Simulation summary

intermetallic PtPd8 in I4/mmm, neutral O_i, 27 atoms per supercell / HSE12 / density of states within about 0.4 eV of the Fermi level 0.842 states/eV per atom
Pd20Te7 in R-3, I substituting for Te (12-fold site), 1 in 14 / r2SCAN+rVV10 / density of states within about 0.4 eV of the Fermi level 0.438 states/eV per atom